Computed values

compound & space group & functional & p-type pinning level above the valence band edge [eV] \\
\hline
Au2Se4SnSr & I222 & r2SCAN+rVV10 with HSE06 band edges & -0.42 \\